Formula; Symmetry; Theory; Remark; Result
antiperovskite CInSc₃; -; PET-OMAD-S (machine-learned potential); -; "isotropic shear modulus μ (Hill approximation) 80.35 GPa; E_Hill 189.9 GPa; elastic stiffness constant C11 212.2 GPa; elastic stiffness constant C12 43.02 GPa; elastic stiffness constant C44 77.66 GPa; highest zone-center phonon frequency of the computed cell 528.5 cm-1"
CN₃TaZr₃; Amm2; PET-MAD-S 1.6 (machine-learned potential); -; "isotropic shear modulus μ (Hill approximation) 145.7 GPa; E_Hill 360.5 GPa; Voigt-Reuss-Hill Poisson ratio ν_VRH 0.237; isotropic aggregate VP 6.929 km s⁻¹; S-wave velocity of the polycrystalline material 4.067 km s⁻¹; elastic Debye temperature θD 586.5 K"
As₂NbP₂Ta₃; Cm; PET-MAD-S 1.6 (machine-learned potential); -; "isotropic shear modulus μ (Hill approximation) 101.6 GPa; E_Hill 252.5 GPa; highest zone-center phonon frequency of the computed cell 391.4 cm-1; ΔH_mix relative to Nb₂AsP (Cm) and Ta₂AsP (Cm) -1.106 meV/atom; Voigt-Reuss-Hill Poisson ratio ν_VRH 0.243; isotropic aggregate VP 5.313 km s⁻¹"
CrPdFe2Ni2; Imm2; PET-OMat-S (machine-learned potential); not the ground state; "isotropic shear modulus μ (Hill approximation) 81.06 GPa; E_Hill 203.2 GPa; highest zone-center phonon frequency of the computed cell 396.7 cm-1; Voigt-Reuss-Hill Poisson ratio ν_VRH 0.254; isotropic aggregate VP 5.332 km s⁻¹; S-wave velocity of the polycrystalline material 3.063 km s⁻¹"
CaIn₅Li; P4/mmm; PET-MAD-S 1.6 (machine-learned potential); -; "isotropic shear modulus μ (Hill approximation) 18.50 GPa; E_Hill 47.35 GPa; elastic stiffness constant C11 60.80 GPa; elastic stiffness constant C12 12.82 GPa; elastic stiffness constant C13 29.64 GPa; elastic stiffness constant C33 59.63 GPa"
chalcopyrite-type N₂NaP; -; PET-OMAD-S (machine-learned potential); -; "isotropic shear modulus μ (Hill approximation) 87.14 GPa; E_Hill 215.5 GPa; elastic stiffness constant C11 300.5 GPa; elastic stiffness constant C12 37.25 GPa; elastic stiffness constant C13 102.8 GPa; elastic stiffness constant C33 161.6 GPa"
MgSn₅Te₆; C2/m; GGA-PBEsol; -; "isotropic shear modulus μ (Hill approximation) 26.92 GPa; E_Hill 67.81 GPa; Voigt-Reuss-Hill Poisson ratio ν_VRH 0.260; isotropic aggregate VP 3.624 km s⁻¹; S-wave velocity of the polycrystalline material 2.065 km s⁻¹; elastic Debye temperature θD 219.1 K"
Ge3S5Se; Cm; PET-MAD-S 1.6+D3(BJ) (machine-learned potential); -; "isotropic shear modulus μ (Hill approximation) 23.10 GPa; E_Hill 59.37 GPa; Voigt-Reuss-Hill Poisson ratio ν_VRH 0.285"
PtSe₆Sn₂; R3̄; rVV10; -; "isotropic shear modulus μ (Hill approximation) 20.33 GPa; E_Hill 51.74 GPa; elastic stiffness constant C11 110.9 GPa; elastic stiffness constant C12 29.88 GPa; elastic stiffness constant C13 25.29 GPa"
InScO3; P63/mmc; PET-OMAD-S (machine-learned potential); -; "isotropic shear modulus μ (Hill approximation) 61.82 GPa; E_Hill 164.2 GPa; elastic stiffness constant C11 260.8 GPa; elastic stiffness constant C12 165.1 GPa; elastic stiffness constant C13 87.33 GPa; elastic stiffness constant C33 247.0 GPa"
AlB₂GaSb₄; Pmm2; SevenNet-l3i5 (machine-learned potential); -; "isotropic shear modulus μ (Hill approximation) 22.39 GPa; E_Hill 59.32 GPa; highest zone-center phonon frequency of the computed cell 429.3 cm-1; ΔH_mix relative to GaAl₃Sb₄ (Pmm2) and GaB₃Sb₄ (Pmm2) 74.67 meV/atom; Voigt-Reuss-Hill Poisson ratio ν_VRH 0.325; Vickers hardness predicted by an empirical model 3.381 GPa"
Au₂GeMg₂Si₃Sr₂; C2; PET-OMat-S (machine-learned potential); -; "isotropic shear modulus μ (Hill approximation) 42.23 GPa; E_Hill 104.1 GPa; highest zone-center phonon frequency of the computed cell 387.5 cm-1; ΔH_mix relative to SrMgAuSi₂ (I4̄m2) and SrMgAuGe₂ (I4̄m2) -0.712 meV/atom; Voigt-Reuss-Hill Poisson ratio ν_VRH 0.232; isotropic aggregate VP 4.457 km s⁻¹"